Computed values

bare W(110) surface, reaction Hacac → C5H7O2* + H* (by C-H scission; Hacac = acetylacetone (enol)), at a gas pressure of 10 Pa, in a 1.13 nm² simulation cell / transition-state theory on optB88-vdW//r²SCAN+rVV10 (remark: r2SCAN+rVV10 missed its lab check on sticking probabilities) / Arrhenius activation energy of the surface reaction starting from the adsorbed state at 250 °C 0.12 eV / log10(k/s⁻¹) from the adsorbed state at 250 °C 12.0 / log10(k_rev/s⁻¹) at 250 °C 5.4 / base-10 logarithm of the reactive sticking coefficient, 250 °C 0.0
bare Ru(0001) surface, reaction [C5H5N]* + Ru(PhEt)(Et-chd) → [C5H5N]Ru(PhEt)* + Et-chd (Ru(PhEt)(Et-chd) = (1-ethyl-1,4-cyclohexadiene)(ethylbenzene)ruthenium) at a full inhibitor layer of pyridine (bound by pyridine → pyridine*; 2.5 per nm²), at a gas pressure of 10 Pa, in a 1.57 nm² simulation cell / transition-state theory on r²SCAN+rVV10 (remark: not checked against measurements; from a constrained structure, not a true saddle; with estimated vibrations) / Arrhenius activation energy of the surface reaction starting from the adsorbed state at 250 °C 1.89 eV / log10(ν / s⁻¹) of the reaction out of the adsorbed state at 250 °C 15.0 / log10(k/s⁻¹) from the adsorbed state at 250 °C -3.2 / base-10 logarithm of the reactive sticking coefficient, 250 °C -13.2
amorphous Si3N4, surface groups: 4.3 NH2/nm² + 4.3 NH/nm², reaction N-H* + HfCp(NMe2)3 → N-Hf(C5H5)(NMe2)2* + HNMe2 (HfCp(NMe2)3 = (cyclopentadienyl)tris(dimethylamido)hafnium) at a full inhibitor layer of trichloro(propyl)silane (bound by Si(nPr)Cl3 + H* → SiC3H7Cl2* + HCl; 2.6 per nm²), less one molecule per cell,, at a gas pressure of 10 Pa, in a 1.16 nm² simulation cell / transition-state theory on optB88-vdW//r²SCAN+rVV10 (remark: not checked against measurements; its edge-sharing tetrahedra may be unusually reactive; one patch of a glass that a learned potential made; the slab has a lower form; with estimated vibrations) / Arrhenius activation energy of the surface reaction starting from the adsorbed state at 250 °C 1.90 eV / log10(k/s⁻¹) from the adsorbed state at 250 °C -10.0 / log10(k_rev/s⁻¹) at 250 °C 10.7 / base-10 logarithm of the reactive sticking coefficient, 250 °C -20.7
a-SiO2 slab with 4.1 surface OH per nm², reaction C3H9Si* + H2 → C3H10Si + H* at a full inhibitor layer of (diethylamino)trimethylsilane (bound by SiMe3(NEt2) + H* → SiC3H9* + C4H11N; 2.8 per nm²), at a gas pressure of 10 Pa, in a 1.45 nm² simulation cell / transition-state theory on rev-vdW-DF2//r²SCAN+rVV10 (remark: r2SCAN+rVV10 missed its lab check on layers' densities and losses; one patch of a glass that a learned potential made; the slab has a lower form) / Arrhenius activation energy of the surface reaction starting from the adsorbed state at 250 °C 2.39 eV / log10(k/s⁻¹) from the adsorbed state at 250 °C -13.9 / log10(k_rev/s⁻¹) at 250 °C -2.9 / base-10 logarithm of the reactive sticking coefficient, 250 °C -25.6